crystal & case & theory & remark & electron capture barrier E$_b$ (classical, CCD, initial charge state q = 0) [eV] & non-radiative electron-capture barrier by Marcus theory, starting from charge state 0 [eV] \\
\hline
monoclinic HfO$_2$ & lutetium at the hafnium position complexed with indium at the hafnium position (Lu$_{\mathrm{Hf}}$–In$_{\mathrm{Hf}}$), M$_{tot}$ = 0 μ_B at q = 0, M$_{tot}$ = 1 μ_B at q = -1 & HSE06 hybrid DFT & one charge is never the lowest (negative U); the carrier changes its orbital on the way; one vibration describes it poorly; from an extrapolated curve; such barriers missed their lab check, and real ones can be far lower & 0.00 & 0.02 \\